Calculated properties

When monoclinic Tl2SrTa2O7 in C2/m, no. 12 is calculated with r2SCAN+rVV10, the E_f is -2.7 eV per atom.